DFT results

Calculations on ordered Mo0.5W0.5Si2 (Cmmm) with PET-OMat-S (machine-learned potential) yield a θD^el of 615.4 K.
With PBEsol+D3, we obtain for Zn3SeTe2 (P3m1) a θD^el of 218.4 K.
Calculations on TiCrTa2O8 (Imm2) with CHGNet 0.3.0 (machine-learned potential) yield a θD^el of 400.1 K.
With Stillinger-Weber (force field), we obtain for Cd5HgS3Se3 (Pm) a θD^el of 266.6 K.
Calculations on ordered Sn0.75Si0.25 (P-4m2) with DFT (PBEsol) yield a θD^el of 241.5 K.
With WC, we obtain for ordered Zn0.5Cd0.5O (P-4m2) a θD^el of 249.7 K.
Calculations on Pd3Pt2RuSi3 (Amm2) with MACE-MPA-0 (machine-learned potential) yield a θD^el of 306.6 K.
Calculations on Si3C5 (P-43m) with DFT (PBEsol) yield a θD^el of 1280 K.
With SevenNet-l3i5 (machine-learned potential), we obtain for Al2GaInO6 (R3) a θD^el of 628.7 K.
With MACE-MPA-0 (machine-learned potential), we obtain for Hf2O8SiSn (I-4m2) a θD^el of 395.9 K.
With PET-MAD-S 1.6 (machine-learned potential), we obtain for ordered Cs0.75K0.25F (Pm-3m) a θD^el of 191.3 K.
Calculations on C6MoNbTa4 (Cm) with PET-MAD-S 1.6 (machine-learned potential) yield a θD^el of 496.7 K.
With SevenNet-0 (machine-learned potential), we obtain for Ge2Ir3NiSi2 (Fmm2) a θD^el of 234.9 K.
Calculations on MgSnSiO5 (Amm2) with SevenNet-0 (machine-learned potential) yield a θD^el of 560.3 K.
Calculations on Na4ZnCdS4 (I222) with MACE-MPA-0 (machine-learned potential) yield a θD^el of 235.4 K.
With DFT (PBEsol), we obtain for ordered Sc0.5In0.5N (P4/mmm) a θD^el of 621.3 K.
With DFT (PBEsol), we obtain for C2WZr (P-6m2) a θD^el of 566.4 K.
Calculations on Co4Cu5Pt3 (Pmm2) with EAM (force field) yield a θD^el of 281.9 K.
With PET-OMat-S (machine-learned potential), we obtain for AgBiP2Se6 (P2_1) a θD^el of 124.8 K.
With r2SCAN meta-GGA, we obtain for AgInSeTe (Pmm2) a θD^el of 164.1 K.
Calculations on BaO6ScSrTa (F-43m) with SevenNet-l3i5 (machine-learned potential) yield a θD^el of 501.6 K.
With MACE-MPA-0 (machine-learned potential), we obtain for GeHfO8SiZr (I-4) a θD^el of 564.8 K.
With rigid-ion Morse (force field), we obtain for GeO8SnTi2 (P3) a θD^el of 296.9 K.
With MACE-MPA-0+D3(BJ) (machine-learned potential), we obtain for GaIn3Li4Se8 (R3m) a θD^el of 200.0 K.